Computed values

MgGeP2 (I-42d) | r2SCANh | magnetic moment per atom 0.0 μ_B/atom
K2NiF4-type Ba2ZrO4, wavelength: 193, thickness: 2000, diameter: 50, bias: 3, gap: HSE06, bands: semilocal, electron mobility: 16 | a photodiode's simulation (drift-diffusion from r2SCAN and HSE06, with an input set by hand) (remark: with an input set by hand) | photodiode f_3dB 1.21 GHz | photodiode quantum efficiency (QE) at 193 nm 100 % | bandwidth × quantum efficiency 1.21 GHz | saturation photocurrent density 268.2 A/cm²
triclinic Br2 S2 V1 (P-1, #2) | r2SCAN+rVV10 (remark: without scattering by spins) | r2SCAN phonon thermal conductivity in the a direction at 300 K from Boltzmann transport theory 6.06 W/(m K) | κ_lat,b (300 K, BTE, r2SCAN) 6.09 W/(m K) | c-axis lattice thermal conductivity at 300 K from the Boltzmann transport equation with r2SCAN 1.79 W/(m K) | average LTC at 300 K excluding isotope scattering, from r2SCAN Boltzmann transport calculations 4.10 W/(m K) | lattice contribution to the thermal conductivity at 300 K, maximized over direction (Boltzmann equation, r2SCAN functional) 6.50 W/(m K)
tetragonal Fe8 Si1 (I4/mmm, #139) | r²SCAN | density ρ 7.47 g/cc | energy relative to the most stable decomposition products 80 meV per atom | E_coh 4.70 eV/atom | total DOS at the Fermi energy 0.58 per eV per atom
Cd3GaO4 (I-42m) | r²SCAN | r2SCAN resistivity of a square wire of width 8 nm at 300 K, including any spin-orbit correction 63.4 uOhm cm | r2SCAN Drude scattering time τ of electrons at 300 K, including any SOC correction 13.8 fs | Ziman resistivity ρe-ph at T = 77 K (r²SCAN plus SOC correction, if any) 4.43 uOhm cm | Drude plasma frequency from r2SCAN, SOC-corrected where applicable 3.61 eV | r2SCAN phonon-limited temperature coefficient of resistivity α at 300 K with any correction for spin-orbit coupling 0.390 % per K | resistivity along the most resistive direction divided by that along the least resistive (r²SCAN, any spin-orbit correction included) 1.09
trigonal Bi2 Sb1 Te3 (P-3m1, #164) | rev-vdW-DF2 | magnetic moment per atom 0.0 μ_B/atom
monoclinic Bi2 Mn1 O6 Sc1 (C2/c, #15) | r2SCAN+U | G 61 GPa | Young's modulus 151 GPa
rhombohedral In1 S3 Sc1 (10-17) surface (R3m, #160) | r2SCAN+rVV10 | surface formation energy 0.7 J/m²